DFT results

At the HSE06 ΔSCF on r2SCAN geometries level, the complex formed by interstitial N and interstitial N (N_i–N_i) in monoclinic HfO2 (charge +2, on the O site with 3 Hf at 2.04 to 2.14 Å, atom: Hf with 7 O at 2.00 to 2.24 Å and 2 N at 2.74 to 2.82 Å, 2.7 Å from the defect) (remark: such values missed their lab check, which had only other elements; the frozen core may make Hf's shifts 10 to 20% too large) shows an E_B(Hf 4f) − E_B(Hf 4f, perfect crystal) of 0.69 eV.